Simulation summary

- orthorhombic Co$_{3}$Ge [Cmcm], non-spin-polarized: SOGGA11 atomic volume 12 Å³/atom